Computed values

| Compound | Space group | System | Method | Remark | Result |
|---|---|---|---|---|---|
| monoclinic InGaAl2P2Sb2 | Cm, No. 8 | (010) face, 10.4 Å thick film | PBEsol+D3(BJ) | doubtful: it includes the strain energy of another functional's geometry | surface energy σ 0.7 J/m² |
| Pt2Ag | P3 | neutral Ag vacancy (next to 3 Ag and 9 Pt), 36-atom cell | r2SCAN meta-GGA | - | mean radial displacement of the defect's first coordination shell (positive outward) -0.056 Å; maximum atomic displacement in the host lattice 0.068 Å |
| tetragonal Hf5Pt3 | I4/mcm, No. 140 | neutral hafnium vacancy defect (4-fold site), Hf-rich environment, 32 atoms per supercell | PET-OMat-S (machine-learned potential) | - | formation enthalpy 1.4 eV |
| tetragonal MgPd2Cu | I4/mmm, No. 139 | platinum substituting for palladium (site 1 of 2), site fraction 1/16 | r2SCAN meta-GGA | - | density of states within about 0.4 eV of the Fermi energy 0.230 states/eV per atom |
| tetragonal AlHfNbO6 | P42nm, No. 102 | - | HSE06 hybrid DFT | - | computed minimum direct band gap 4.063 eV |
| tetragonal AgCu2Al4 | I4mm, No. 107 | - | HSE06 hybrid DFT | - | computed E_g 0.0 eV |
| tetragonal CrSnO4 | I-4m2, No. 119 | (100) face, 3.8 Å thick film | r2SCAN meta-GGA | - | largest local magnetic moment (spin contribution) 1.655 Bohr magnetons |
| rhombohedral Ta4Mo2RuCo | R-3m, No. 166 | neutral tantalum vacancy defect (next to 1 Co, 4 Mo and 3 Ru), 32-atom supercell, referenced to the pure elements | SOGGA | doubtful: it includes the strain energy of another functional's geometry | formation enthalpy 4.4 eV |